DFT results

crystal & symmetry & method & mean distance from Rh to its 7 nearest neighbours [Å] & mean distance from Ir to its 7 nearest neighbours [Å] \\
\hline
Au₂Ir₃La₄Rh & Cm & r2SCAN & 2.850 & 2.847 \\